MoO2I adsorbed on Mo(110) precovered with 8.9 C per nm², 1.12 nm² cell | rev-vdW-DF2 (remark: the surface itself rearranges; the layer rearranges into a higher form than its reference, and a lower one may exist; the layer has a lower arrangement that the search missed; may include a further rebuilding of the surface) | d_min(Mo_ads-Mo_surf): 2.52 Å | closest I(ads)–Mo(surf) contact: 2.82 Å | closest O(ads)–Mo(surf) contact: 1.87 Å | Mo–I bond distance in the adsorbate: 2.97 Å | longest molybdenum-oxygen bond length in the adsorbate: 2.03 Å